formula; system; functional; remark; increase in s-electron count within the atomic sphere relative to the same atom without the defect
InGaZnO4 with an amorphous structure; "Ga atom (with a share of the trapped electrons; neighbours O at 1.86, 1.88 and 1.97 Å; nearest metal Zn at 2.32 Å; 2.62 Å from the defect) at an O vacancy holding one H (charge -1; as H on metal; the missing O was bonded to 1 Ga and 2 Zn; nearest metals Zn at 1.9 Å, Ga at 2.0 Å, Zn at 2.1 Å, Ga at 2.6 Å and Zn at 2.9 Å)"; r²SCAN; "a learned potential made the glass; metals trap two of the electrons, and in HSE06 such forms are almost never as stable as charge +1; includes a lasting rearrangement of the glass"; 0.13